## interstitial H in a-InGaZnO4 at a reduced density of 4.75 g/cm³, -1 charge state, OH with O bonded to Zn×2 (2.00/2.04 Å), d(H···O) = 2.8 Å to the next O
r2SCAN meta-GGA results
remark: a learned potential made the glass; this method's wavenumbers just missed their lab check
harmonic wavenumber of the O–H stretching mode: 3712 cm-1
O–H bond distance: 0.968 Å
net atomic charge of H from Bader analysis: 0.57 e

## reaction RhF2(OH)(g) + e⁻ → RhF2⁻(g) + OH(g)
r2SCAN-D4//ωB97X-D3(BJ) results
remark: not checked against measurements
thermodynamic threshold (T = 0 K): -0.07 eV

## W (110), bare, reaction HfCp(NMe2)3 → C11H22HfN3* + H* (by C-H scission; HfCp(NMe2)3 = (cyclopentadienyl)tris(dimethylamido)hafnium) at a full inhibitor layer of benzaldehyde (bound by benzaldehyde → C7H5O* + ½ H2; 2.0 per nm²), simulation cell cross-section 1.48 nm²
rev-vdW-DF2//r2SCAN+rVV10 results
remark: not checked against measurements; an unconfirmed saddle
transition-state level, with the zero of energy at the separated reactants: 0.19 eV
ΔE‡ (from the adsorbed state): 0.99 eV
change in transition-state energy on inhibition, inhibited minus uninhibited, most favourable site on each surface: 2.86 eV

## interstitial oxygen in amorphous indium gallium oxide (In:Ga = 1:5), at the position where it settles into a peroxide moiety at charge 0, one O bridging Ga atoms at 1.93 and 2.01 Å, the other bridging Ga atoms at 1.94 and 2.18 Å
DD-PBE0 results
remark: a learned potential made the glass; not checked against measurements, and a related check on crystals missed; a single hole may be bound too weakly; one site in one model
(0/-) level's depth below the conduction band minimum: 1.41 eV
(-/2-) level's depth below the conduction band minimum: 2.40 eV
(0/-) level relative to the valence band maximum: 2.97 eV
(-/2-) level relative to the valence band maximum: 1.98 eV

## amorphous In-Zn oxide (In:Zn = 1:2), O atom (bonded to 4 Zn at 1.91 to 2.01 Å), defect-free, quenched sample 2
LAK on r2SCAN geometries results
remark: such values missed their lab check; a learned potential made the glass
¹⁷O C_Q: 1.79 MHz

## gas-phase Co(CO)2⁺ production via e⁻ + Co(CO)2(NO) → Co(CO)2⁺ + NO + 2e⁻
ωB97M-V//ωB97X-D3(BJ) results
remark: not checked against measurements; unsure, as CCSD(T) disagrees; spin-contaminated
thermodynamic threshold (T = 0 K): 8.16 eV

## OH-terminated amorphous SiO2 (4.1 OH nm⁻²), C atom (in C4H11OSi; bonded to 3 H and Si; one of 2 alike) of the adsorbed product of the step O-H* + SiMe3(OEt) → O-SiMe2(OEt)* + CH4, adsorbed at an areal density of 0.69/nm²
r2SCAN ΔSCF on r2SCAN+rVV10 geometries results
remark: its lab check passed, but had no case like this; one small patch, and a learned potential made the glass; the surface is metastable, as it has a lower form; the product may have lower forms
C 1s core-level binding energy (CLBE, from the surface's pre-adsorption vacuum level, aligned to one measured peak): 289.84 eV

## electron-impact dissociative attachment of WO2H2 gas forming W(O)H2 and O⁻
B2GP-PLYP-D3(BJ)//ωB97X-D3(BJ) results
remark: not checked against measurements
thermodynamic threshold (T = 0 K): 6.33 eV

## SrTiO3 (perovskite, 8 f.u. cell, 4 Hf in place of Ti), disorder modeled by one quasirandom supercell at zero stress
DFT-LDA results
remark: not checked against measurements
total energy relative to the perovskite end members (0.5 SrTiO3 + 0.5 SrHfO3): 89.2 meV per formula unit

## the gas-phase ion-pair formation e⁻ + Si(CF3)Cl2 → Si(CF3)Cl⁺ + Cl⁻ + e⁻
ωB97M-V//ωB97X-D3(BJ) results
remark: not checked against measurements
thermodynamic threshold (T = 0 K): 9.04 eV

## amorphous Si3N4 with 4.3 NH2 and 4.3 NH per nm², reaction [C2H3O2]* + WF6 → F* + [C2H3O2]WF5 at a full inhibitor layer of acetic acid (bound by AcOH + NH2* → C2H3O2* + NH3; 4.3 per nm²), less one molecule per cell,, 1.16 nm² cell
optB88-vdW//r2SCAN+rVV10 results
remark: not checked against measurements; its edge-sharing tetrahedra may be unusually reactive; one patch of a glass that a learned potential made; the by-product is still bonded; the slab has a lower form
E(intermediate with bound byproduct) − E(separated reactants): -0.90 eV

## the reaction CH3CCH2* → CH2CCH2* + H* on Cu(111)
harmonic transition-state theory on rev-vdW-DF2 results
remark: this method missed its lab check on barriers
lg(k_fwd/s⁻¹) at 200 °C: 3.4
lg(k_fwd/s⁻¹) at 300 °C: 5.0
lg(k_fwd/s⁻¹) at 400 °C: 6.1
log10 of the reverse rate constant in s⁻¹ at 300 °C, per site at unit coverages: 8.6

## gas-phase reaction GeCl3(NEt2) → GeCl2(NEt2) + Cl
ωB97M(2)//PBE0-D3(BJ) results
reaction enthalpy for bond cleavage at 298 K: 373.3 kJ/mol

## monoclinic ZrO2, space group P21/c, with Ga on 12.5% and Nb on 12.5% of cation sites, cell and ions relaxed to zero stress, single Zr24Ga4Nb4O64 SQS cell
HSE06 hybrid DFT results
mean static relative permittivity at constant strain: 21.1
minimum principal static dielectric constant (clamped, constant strain): 17.5
median principal value of the static relative permittivity tensor, constant strain: 21.7
maximum principal value of the clamped static dielectric tensor (constant strain): 24.0

## two-atom system of uncharged S and Ar in free space, lowest electronic state obtained, classical binary collision, repulsive part of the potential only, energy in the centre-of-mass frame
scalar-relativistic LDA results
remark: not checked against measurements
σm at 100 eV: 3.31 Å²
σm at 300 eV: 1.91 Å²
σm at 1000 eV: 0.822 Å²
σm at 3000 eV: 0.354 Å²

## OSG network (SiCOH) of composition Si27C18O45H54 with 1.5 silicon atoms per CH3 group, reaction Si-O + H2 → Si-H + H-O of one molecule with one Si-O bond, representative scissile bond of 1.61 Å, attacked Si center 4-fold coordinated by O, departing O 2-fold by Si with a bond angle of 145°
r2SCAN on r2SCAN+rVV10 geometries results
remark: not checked against measurements; the glass is a bond-switching model
reactant complex energy with respect to the isolated molecule and the empty glass: -0.03 eV